Computed values

r2SCAN+U run on monoclinic NiPt2O6As [C2/c, No. 15] finished: nearest neighbours (As–O) = 1.84 Å, nearest neighbours (Pt–O) = 1.95 Å, nearest neighbours (Ni–O) = 1.96 Å
r2SCAN+U run on rhombohedral CsFeC2O6 [R-3, No. 148] finished: nearest neighbours (C–O) = 1.28 Å, nearest neighbours (Fe–O) = 2.02 Å, nearest neighbours (Cs–O) = 3.04 Å
r2SCAN+U+rVV10 run on monoclinic NiCuCsCl6 [C2, No. 5] finished: nearest neighbours (Cu–Cl) = 2.20 Å, nearest neighbours (Ni–Cl) = 2.32 Å, nearest neighbours (Cs–Cl) = 3.39 Å
DFT (r2SCAN) run on tetragonal Ga8NiLa2 [P4/mmm, No. 123] finished: nearest neighbours (Ni–Ga) = 2.53 Å, nearest neighbours (Ga–Ga) = 2.56 Å, nearest neighbours (La–Ga) = 3.09 Å
DFT (r2SCAN) run on orthorhombic Pd4Sr2Si3 [Cmce, No. 64] finished: nearest neighbours (Pd–Si) = 2.46 Å, nearest neighbours (Sr–Pd) = 3.00 Å
DFT (r2SCAN) run on Sr4Au9Al13 [P-6m2] finished: nearest neighbours (Au–Al) = 2.56 Å, nearest neighbours (Sr–Au) = 3.25 Å
DFT (r2SCAN) run on Ti4TaB6 [Cmmm] finished: nearest neighbours (B–B) = 1.79 Å, nearest neighbours (Ti–B) = 2.33 Å, nearest neighbours (Ta–B) = 2.42 Å
DFT (r2SCAN) run on monoclinic Ti4AgS8 [C2/m, No. 12] finished: nearest neighbours (Ti–S) = 2.41 Å, nearest neighbours (Ag–S) = 2.65 Å
r2SCAN+rVV10 run on triclinic CdC2O4·3H2O [P-1, No. 2] finished: nearest neighbours (H–O) = 0.97 Å, nearest neighbours (C–O) = 1.25 Å, nearest neighbours (Cd–O) = 2.28 Å
DFT (r2SCAN) run on tetragonal Ag4Mg3Ca [P4/mmm, No. 123] finished: nearest neighbours (Mg–Ag) = 2.86 Å, nearest neighbours (Ca–Ag) = 3.05 Å
DFT (r2SCAN) run on Na3SiS3 [P21/c] finished: nearest neighbours (Si–S) = 2.13 Å, nearest neighbours (Na–S) = 2.75 Å
r2SCAN+U run on TiVMoO6 [P42nm] finished: nearest neighbours (Mo–O) = 1.91 Å, nearest neighbours (Ti–O) = 1.91 Å, nearest neighbours (V–O) = 1.97 Å
DFT (r2SCAN) run on triclinic Ti3In2S6 [P-1, No. 2] finished: nearest neighbours (Ti–S) = 2.42 Å, nearest neighbours (In–S) = 2.80 Å
DFT (r2SCAN) run on triclinic RbPoO3H [P-1, No. 2] finished: nearest neighbours (O–H) = 0.98 Å, nearest neighbours (Po–O) = 1.97 Å, nearest neighbours (Rb–O) = 2.81 Å
DFT (r2SCAN) run on cubic Pd21Ce2Si6 [Fm-3m, No. 225] finished: nearest neighbours (Pd–Si) = 2.38 Å, nearest neighbours (Pd–Pd) = 2.67 Å, nearest neighbours (Ce–Pd) = 2.85 Å
r2SCAN+rVV10 run on cubic Sn3AgTl4Br12 [Im-3m, No. 229] finished: nearest neighbours (Ag–Br) = 2.76 Å, nearest neighbours (Sn–Br) = 2.79 Å, nearest neighbours (Tl–Br) = 3.94 Å
r2SCAN+rVV10 run on Ni5PdTe12 [C2/m] finished: nearest neighbours (Ni–Te) = 2.56 Å, nearest neighbours (Pd–Te) = 2.68 Å
r2SCAN+U run on Li4MnRhO6 [C2] finished: nearest neighbours (Mn–O) = 1.90 Å, nearest neighbours (Rh–O) = 1.95 Å, nearest neighbours (Li–O) = 2.04 Å
r2SCAN+rVV10 run on trigonal Np2HgI6 [P-31m, No. 162] finished: nearest neighbours (Np–I) = 3.12 Å, nearest neighbours (Hg–I) = 3.60 Å
r2SCAN+rVV10 run on monoclinic NbK3Br2Cl6 [C2/m, No. 12] finished: nearest neighbours (Nb–Cl) = 2.35 Å, nearest neighbours (K–Br) = 3.13 Å
r2SCAN+rVV10 run on CsCaTmBr6 [P312] finished: nearest neighbours (Tm–Br) = 2.76 Å, nearest neighbours (Ca–Br) = 2.88 Å, nearest neighbours (Cs–Br) = 3.56 Å
DFT (r2SCAN) run on ScCoRh2Ga4 [R-3m] finished: nearest neighbours (Rh–Ga) = 2.51 Å, nearest neighbours (Co–Ga) = 2.52 Å, nearest neighbours (Sc–Ga) = 2.82 Å
DFT (r2SCAN) run on trigonal Au7Ag2 [P-31m, No. 162] finished: nearest neighbours (Ag–Au) = 2.90 Å, nearest neighbours (Au–Au) = 2.90 Å
DFT (r2SCAN) run on monoclinic Pd8Ti2Zr [C2/m, No. 12] finished: nearest neighbours (Ti–Pd) = 2.61 Å, nearest neighbours (Zr–Pd) = 2.77 Å